compound  space group  method  result
MoCoP2  No. 194  r2SCAN meta-GGA  superconducting gap Δ 0.19 meV; relative spread of SC gap values 75 %; λ_L 54 nm; superconducting coherence length 340 nm; phonon-enhanced Sommerfeld coefficient 6.3 mJ/(K² mol of formula units); density of states at the Fermi level for both spins 0.45 per eV per atom
ScAlO3  P21/m  HSE06 hybrid DFT  ε_∞ 3.15; RI 1.78; refractive index anisotropy (Δn) 0.092; below-gap reflectance 0.078; electronic polarizability α_e 5.91 Å³ per formula unit